Computed values

formula & system & method & remark & result \\
\hline
amorphous SiO₂ with 4.1 OH/nm² & methoxo(methyl)bis(methylcyclopentadienyl)hafnium adsorbed on a full inhibitor layer of (dimethylamino)trimethylsilane (bound by SiMe3(NMe2) + H* → SiC3H9* + C2H7N; 2.8 per nm²), surface cell area 1.45 nm² & ωB97M-V//r²SCAN+rVV10 & not checked against measurements; one patch of a glass that a learned potential made; the slab has a lower form & non-dissociative adsorption energy (negative if bound) -0.84 eV \\
the reaction SiF3CH3* → CH3* + SiF3* on Si-terminated PtSi(011) (axes b < a < c) & - & RPBE//rev-vdW-DF2 & the reactant is unbound in this method, so this means little & transition-state energy relative to the adsorbed reactant 1.96 eV \\
the aqueous cleavage of the Si-N bond of Si(NHSiH3)(NH2)2-NH2 (a cluster model of silicon nitride) by water (helped by H3PO4) & 3 further explicit waters, etchant at 1 mol/L, associative path & ωB97M-V/SMD//B3LYP-D4 & this method missed its lab check & free energy of the pre-reaction complex with respect to the isolated reactants at 25 °C -11.5 kJ mol⁻¹; ΔG‡(TS1) vs. separated reactants (Si–O formation, 25 °C) 10.2 kJ mol⁻¹; Gibbs free energy of the first intermediate (adduct) relative to the separated reactants at 25 °C -13.4 kJ mol⁻¹; Gibbs free energy of the second intermediate (adduct) relative to the separated reactants at 25 °C -59.5 kJ mol⁻¹; TS3 free energy vs. free reactants (Si-N bond rupture, 25 °C) -32.6 kJ mol⁻¹; Gibbs free energy of the product complex relative to the separated reactants at 25 °C -66.9 kJ mol⁻¹ \\
isolated slab of 6 cation layers cleaved from bulk α-Ga₂O₃ (corundum, R-3c) along the (11-20) plane & 2 adsorbed H₂O per face per 39 Å² surface unit cell, indices based on a 5.0 × 5.0 × 13.4 Å unit cell & r²SCAN+rVV10 & not checked against measurements & mean cation–OH bond distance for 2-fold coordinated OH at the surface 1.95 Å; average q_Bader of surface OH bound to 2 cations -0.66 e; mean cation–OH bond distance for 3-fold coordinated OH at the surface 2.08 Å; average q_Bader of surface OH bound to 3 cations -0.66 e \\
slab model of the tetragonal Hf₀.₅Zr₀.₅O₂ (001) surface (P42/nmc, free-standing, 8 cation layers) & indexing cell 3.6 × 3.6 × 5.2 Å, alternate-plane Hf/Zr order, substitution per face: 2 × (2 F for one O) per 26 Å² & one-shot HSE06 on r²SCAN+rVV10 orbitals and geometries & not checked against measurements; the film left that phase as it relaxed, and what it became depends on the search & surface excess energy per unit area, averaged over the top and bottom surfaces and referenced to the crystal and free HF and H₂O at 0 K -1.203 J/m²; E_form referenced to monoclinic P21/c bulk and free molecular HF and H₂O at 0 K -115.1 meV per cation; substitution energy per O replaced with 2 F, relative to the clean slab, with HF as reactant and H₂O as by-product (negative if exothermic) -2.002 eV \\
hydrogen abstraction from CH₃OH* by acac*, yielding CH₃O* and Hacac*, on Ni(111) & Hacac: acetylacetone (enol), acac: acetylacetonate & RPBE//rev-vdW-DF2 & not checked against measurements & ΔEr (each adsorbed species calculated separately) -0.02 eV \\
gas-phase dissociation GeH(OMe)3 → GeH(OMe)2 + OCH3 & - & B2GP-PLYP-D3(BJ)//ωB97X-D3(BJ) & not checked against measurements & dissociation energy at 0 K 3.93 eV \\
cleavage of the germanium–hydrogen bond by aqueous F⁻ in germanium modeled as a GeH(GeH₃)₂–H cluster & no further explicit waters, etchant at 1 mol/L, direct path with no adduct & LC-ωPBE-D3(BJ)/SMD//B3LYP-D4 & this method missed its lab check; the change with temperature is unreliable; rough, as its top isn't a saddle; with so few waters the separated reactants lie too high, so the etchant seems too reactive; ωB97M-V's barriers for Ge and SiGe are far above those from measured etch rates & decadic logarithm of the Eyring–Polanyi rate per bond in s⁻¹ at 80 °C with etchant at 1 mol dm⁻³ -6.3 \\